First-principles data

When a surface Al atom (bonded to 6 Ni and 2 Al, and to O of the adsorbate; 0.2 Å above the adsorbate-free surface's top heavy atom) beside intact adsorbed Si(OEt)4 on bare NiAl(110) (coverage 1.08 per nm²) is calculated with r2SCAN on r2SCAN+rVV10 geometries (remark: partly dissociated, with a bond stretched by over 18%), the ground-state q_Bader(Al) is 1.84 e and the Bader charge of Al with the core hole (hole charge included) is 0.53 e.

We ran rev-vdW-DF2//r2SCAN+rVV10 on the reaction Ga(CH3)2* + F* + CH4(g) → Ga(CH3)3* + HF(g) at the added Ga atom (originally bonded to 6 F) on GaF3(01-12) with one added GaF3 unit (2.01 nm² cell) (remark: not checked against measurements; a state may be metastable) and found that its energy change on ligand uptake is 1.79 eV.

When an N atom (bonded to 2 C and Al) of intact adsorbed Al(NMe2)3 on bare RuAl(110) (coverage 1.00 per nm²) is calculated with RPBE ΔSCF on r2SCAN+rVV10 geometries (remark: not checked against measurements), the core-level N 1s binding-energy shift (relative to N bonded to 2 C and Al in gaseous Al(NMe2)3, after adding the adsorbate-free surface's work function) is -0.77 eV.

When a layer of Cl adatoms on NiSi(010) with Ni/Si termination (lattice constants b < a < c) (1.16 nm² surface supercell) is calculated with RPBE//rev-vdW-DF2 (remark: not checked against measurements; at best metastable in rev-vdW-DF2), the adlayer formation energy per adsorbate at 13.9/nm², with gas-phase Cl₂ as the reference state is -0.51 eV.

When the band of the antisymmetric C-H stretch of CH3 bonded to Si (16 modes per cell) on α-cristobalite SiO2(101) with 4.9 Si-CH3 per nm² (1.6 nm² supercell) is calculated with rev-vdW-DF2 (remark: such values missed their lab check in r2SCAN+rVV10), the intensity-weighted centroid of the harmonic frequencies is 3027 1/cm.

When an M-phase (P21/c) Hf₀.₅Zr₀.₅O₂ (100) film with 3 layers of metal ions and vacuum on both sides (Hf/Zr/Hf/Zr plane sequence, bare faces) is calculated with r2SCAN+rVV10 (remark: not checked against measurements; it may have no barrier to the lower form; only metastable; the k-mesh can miss a band edge), the ionization energy (IE) on the side with the higher vacuum energy is 6.85 eV, the E_vac − E_VBM at the surface with the lower E_vac is 5.70 eV, the higher-vacuum-level-side electron affinity is 3.61 eV, the electron affinity (EA) on the lower-vacuum-level side is 2.46 eV and the calculated bandgap energy (counting any surface states) is 3.24 eV.

When wurtzite AlN co-doped with Mg (6.25% of cation sites) and Mo (2.08% of cation sites) (fully relaxed, single Al₄₄Mg₃MoN₄₈ SQS) is calculated with r²SCAN, the clamped static relative permittivity perpendicular to the c axis is 8.27 and the low-frequency dielectric constant for E ∥ c, clamped cell is 10.18.

When the reaction SiCl3CH3* → CH3* + SiCl3* on Ru/Si-terminated CsCl-type RuSi(110) is calculated with harmonic transition-state theory on rev-vdW-DF2 (remark: this method missed its lab check on barriers; DFT didn't follow the whole path; an earlier saddle may be higher; further bonds break past the saddle), the decadic logarithm of the forward rate coefficient in s⁻¹ at 200 °C is 4.2, the decadic logarithm of the forward rate coefficient in s⁻¹ at 300 °C is 5.4, the decadic logarithm of the forward rate coefficient in s⁻¹ at 400 °C is 6.3, the log10 of the reverse rate constant in s⁻¹ at 300 °C, per site at unit coverages is 1.6 and the log10 of the reactive sticking probability at 300 °C is -7.0.

We ran r2SCAN on r2SCAN+rVV10 geometries on a Hf atom (bonded to 4 Cl, and to 2 O of the surface) of intact adsorbed HfCl4 on a-InGaZnO₄ with OH coverage of 6.9 nm⁻² (0.86 nm⁻² coverage) (remark: one small patch, and a learned potential made the glass; the surface is metastable, as it has a lower form; a bond of the surface opens) and found that its ground-state q_Bader(Hf) is 2.51 e, its Bader charge of Hf with the core hole (hole charge included) is 2.54 e and its Bader electron gain ΔN of the adsorbate in response to core ionization (overestimates the transferred charge) is 0.37.

When the band of the bend of SiH bonded to two Ge and Si (4 modes per cell) at the reacting site before the step Si-H* + Hf(NMe2)4 → Si-Hf(NMe2)3* + HNMe2 on Si0.5Ge0.5(100)-(2×1), with one H on each dimer atom (1.2 nm² cell) is calculated with GGA-PBEsol (remark: not checked against measurements; one random arrangement of the alloy), the IR intensity per cell from the dynamic dipole normal to the surface is 0.3 km/mol.

We ran PBEsol + Boltzmann transport with a constant mean free path on B2 YAg (after r2SCAN structural relaxation) (remark: not checked against measurements) and found that its transverse orbital magnetoresistance ratio averaged over three axes for field times mean free path of 100 T nm is 0.48 %, its transverse orbital magnetoresistance ratio averaged over three axes for field times mean free path of 1000 T nm is 19 %, its longitudinal orbital MR (three-axis average, field × mean free path = 100 T nm) is 0.14 % and its longitudinal orbital MR (three-axis average, field × mean free path = 1000 T nm) is 3.3 %.

When an isolated pair of neutral Al and Ta atoms (lowest electronic state found, relative to the separate atoms) is calculated with scalar-relativistic ωB97M-V (remark: not checked against measurements), the interatomic potential at 0.6 Å is 743.7 eV, the interatomic potential at 0.7 Å is 434.8 eV and the interatomic potential at 0.8 Å is 271.8 eV.

When anatase-phase TiO₂ in which 1 Be and 2 Sb replace Ti atoms in a cell of 8 formula units (most favorable arrangement found, P1 symmetry, no external stress) is calculated with r2SCAN+rVV10 (remark: not checked against measurements), the O contribution to the valence band maximum is 0.95 and the proportion of the conduction band edge derived from titanium states is 0.98.

When an H atom (neighbours Ga at 1.68 Å (which has 3 O), In at 2.13 Å (5 O); nearest O at 2.74 and 2.75 Å) at an O vacancy holding one H (charge 0; as H on metal; the missing O was bonded to 2 In, 1 Ga and 1 Zn; nearest metals Ga at 2.0 Å, In at 2.1 Å, In at 2.2 Å, Zn at 2.4 Å and In at 3.4 Å) in amorphous In-Ga-Zn-O (In:Ga:Zn = 5:1:3) is calculated with LAK on r2SCAN geometries (remark: a learned potential made the glass; this form is never the stable one in HSE06), the s contribution to the local spin moment in the PAW sphere is 0.020 electrons.

When an O atom (neighbours In at 2.14 Å (which has 5 O), In at 2.22 Å (5 O), In at 2.32 Å (4 O), In at 2.33 Å (6 O); 2.74 Å from the defect) at an O vacancy (charge +1; the missing O was bonded to 1 In and 3 Zn; nearest metals In at 2.1 Å, Zn at 2.2 Å, Zn at 2.5 Å, Zn at 2.7 Å and Zn at 3.3 Å) in amorphous In-Ga-Zn-O (In:Ga:Zn = 3:1:1) is calculated with r²SCAN (remark: a learned potential made the glass; it may ionize in a larger cell; this form is never the stable one in HSE06), the s contribution to the local spin moment in the PAW sphere is 0.012 electrons and the p-electron spin moment of the atom within its PAW sphere is 0.038 electrons.

We ran RPBE on rescaled r2SCAN geometries on the substitutional-interstitial Cu-N pair (Cu on the Al site) in cubic Al (Fm3̄m, cubic) (108-atom host supercell, defects separated by 2.00 Å, no host atom adjacent to both, 3 aluminum atoms next to the nitrogen) (remark: not checked against measurements; takes r2SCAN's k-mesh correction, which is too large for this functional) and found that its binding energy Eb (positive values indicate an attractive interaction) is -0.517 eV.

When W(CO)₆ on hydroxylated wz-ZnO(101̄0) (3.0 terminal OH, 3.0 bridging OH, 3.0 H₂O per nm²) (molecular adsorption, coverage 0.75 nm⁻²) is calculated with RPBE-D3//r2SCAN+rVV10 (remark: not checked against measurements), the binding energy to the surface (negative if bound) is -0.50 eV.

When an isolated pair of neutral Rb atoms (lowest electronic state found) is calculated with scalar-relativistic r2SCAN, the E(HOMO) at a distance of 2.2 Å is -2.73 eV, the E(HOMO) at a distance of 2.4 Å is -2.72 eV, the E(HOMO) at a distance of 2.6 Å is -2.71 eV, the E(HOMO) at a distance of 2.8 Å is -2.69 eV, the E(HOMO) at a distance of 3 Å is -2.67 eV and the E(HOMO) at a distance of 3.25 Å is -2.62 eV.

We ran HSE06-D3(BJ)//r2SCAN+rVV10 on the reaction Cl* + PH3 → PH2* + HCl on Cl-capped silicon (100)-(2×1) surface, one Cl on each atom of the dimers (1.18 nm² surface unit cell) (remark: not checked against measurements) and found that its ΔEr for non-interacting reactants going to non-interacting products is 0.34 eV.

When an added F atom (bonded to 1 Al at 1.66 Å; 0.8 Å into the amorphous Al2O3 from the interface) at an O dangling bond (backed by one Al) with F in place of the O (charge 0; 0.8 Å into the amorphous Al2O3 from the interface) in a stack of Al₂O₃ (amorphous) on MoS₂ (monolayer) is calculated with r2SCAN ΔSCF on HSE06+D3(BJ) geometries (remark: atoms' shifts narrowly missed their lab check; one small model of the interface), the core-level F 1s binding energy (from the valence band maximum of monolayer MoS2, calibrated to one measured line) is 683.84 eV.

We ran ωB97M-V/SMD//B3LYP-D4 on the first transition state in the aqueous cleavage of the Si-N bond of Si(NHSiH3)3-NH2 (a cluster model of silicon nitride) by HF2⁻ with NH4⁺ (3 further explicit waters, etchant at 1 mol/L, its parts already together, associative path; at this point: Si-F forms) and found that its bond order (Wiberg) of the Si–N linkage to the departing fragment is 0.56, its IAO charge on the central Si atom is 1.75 e, its leaving-nitrogen IAO charge is -0.79 e and its Si-F WBO (bond being formed) is 0.15.

We ran rev-vdW-DF2 on CH₃C(CH₂)CC(CH₂)CH₃/Ru(101̄1) and found that its d(C_ads–Ru_surf), shortest is 2.05 angstrom, its d(H_ads–Ru_surf), shortest is 1.90 angstrom, its d_max(C-H) within the adsorbate is 1.17 angstrom and its longest C–C bond in the adsorbed species is 1.51 angstrom.

We ran ωB97M-V/SMD//B3LYP-D4 on aqueous B-N scission with the HF/H₃O⁺ pair as the etchant (B(OH)₂-NHSiH₃ cluster for SiBN) (reactants plus 3 explicit H2O, preformed etchant complex conc. 1 M, associative mechanism) (remark: this method missed its lab check) and found that its G(reactant complex) − G(separated reactants) at 25 °C is 27.4 kJ mol⁻¹, its ΔG‡(TS1) vs. separated reactants (B–F formation + H transfer, 25 °C) is 33.6 kJ mol⁻¹, its ΔG(INT) vs. separated reactants (adduct, 25 °C) is -16.7 kJ mol⁻¹, its free energy of the second transition state (B–N bond breaking) relative to the isolated reactants at 25 °C is 8.3 kJ mol⁻¹ and its G_rel of the product complex (25 °C, reference: infinitely separated reactants) is -36.1 kJ mol⁻¹.

When a slab model of the orthorhombic Pca21 HfO₂ (111) surface (free-standing, 5 cation layers) (polar along c, each face carrying 1 NH₃ per 45 Å² surface cell) is calculated with r2SCAN+rVV10 (remark: the same calculation in HSE06 missed its lab check; sensitive to the arrangement of H; the k-mesh can miss a band edge), the ionisation energy I from bulk Ev at the surface with positive bound charge is 5.08 eV and the ionisation energy I from bulk Ev at the surface with negative bound charge is 7.06 eV.